First-principles data

Q: What does DFT-HSE06 give for a Cl(F) center (next to 1 V) in tetragonal VCs₂F₄ (I4/mmm) (sublattice concentration 1/20) (remark: not the ground state)?
A: The calculated largest energy gap near the Fermi level is 3.153 eV, the calculated energy gap between occupied and unoccupied states is 3.153 eV, the net magnetic moment of the simulation cell (spin only) is 15 μ_B and the largest atomic spin magnetic moment is 2.437 μ_B.